First-principles data

5-layer stack of BN in Ab Ca Ac Ba Ab stacking, sites lettered from the bottom, anions in capitals
functional: rev-vdW-DF2
remark: not checked against measurements
a (constrained to the monolayer lattice constant aML): 2.509 angstrom
binding energy per interface between layers: 21.24 meV Å⁻²
electrostatic potential offset between vacuum plateaus (top minus bottom): -281.4 mV
2D polarization Pz (+z upward, normal to the layers): -2.492 pC/m

a 5-layer stack of MoS2 in AbA BaB AcA CbC BcB stacking, sites lettered from the bottom, anions in capitals
functional: LDA
remark: not checked against measurements
a (constrained to the monolayer lattice constant aML): 3.120 angstrom
electrostatic potential offset between vacuum plateaus (top minus bottom): -166.1 mV
2D polarization Pz (+z upward, normal to the layers): -1.471 pC/m